Q: What does rev-vdW-DF2 give for V5CrRu4 [P4/mmm]?
A: The mean atomic volume is 13 A^3/atom.

Q: What does GGA-PBEsol give for CrNb₂V [P4/mmm]?
A: The wavenumber of the lowest-lying optical phonon at the Brillouin zone centre (negative if imaginary) is 117.0 cm^-1.